{"compound": "alpha-quartz silica", "system": "hydrogen interstitial defect next to oxygen-site sulfur, charge +1, atom: Si with 3 O at 1.59 to 1.60 Å and 1 S at 2.19 Å, 2.2 Å from the defect", "method": "r2SCAN", "ground-state Bader charge of Si [e]": 3.13, "Bader charge difference Δq of Si (defective minus pristine crystal) [e]": -0.10}